Simulation summary

- Ca<sub>2</sub>MgTe<sub>3</sub> in Cc: PBEsol (remark: without LO-TO splitting) highest zone-center phonon frequency 242 cm⁻¹
- Ta6BSi2 in P-62m: MACE-MPA-0 (machine-learned potential) (remark: without LO-TO splitting) highest zone-center phonon frequency 428 cm⁻¹
- Zr2GeAsTe2 in P-4m2: HSE06+D3(BJ) calculated band gap 0.00 eV
- NiSbTe in P3m1: BEEF-vdW density of states within about 0.2 eV of the Fermi level 0.413 states/eV per atom, mean Fermi velocity 7.162 10⁵ m/s